- tetragonal CeLaPt8 (space group P4/mmm, tetragonal), 1/1 SL: optPBE-vdW DOS within ~0.4 eV of EF 1.626 states/eV per atom
- orthorhombic Co2Ni (space group Pnma, orthorhombic): GGA-PBEsol DOS within ~0.4 eV of EF 1.100 states/eV per atom, spin polarization P close to the Fermi level -62.29 %, maximum spin magnetic moment on a single atom 1.632 μ_B